First-principles data

| crystal | system | theory | remark | Ru 3d5/2 binding energy (referenced to the Fermi level, calibrated to one measured line) [eV] | Ru 3d5/2 chemical shift referenced to the substrate's own Ru 3d5/2 line [eV] |
|---|---|---|---|---|---|
| bare Ru(0001) | surface Ru atom (bonded to H and 9 Ru; level with the adsorbate-free surface's top heavy atom; one of 2 alike) beside the adsorbed product of the step EtSH → SEt* + H* (EtSH dissociates at a bond to H), coverage 0.99 per nm² | RPBE ΔSCF on r2SCAN+rVV10 geometries | its lab check passed, but had no case like this; the product may have lower forms | 279.69 | -0.31 |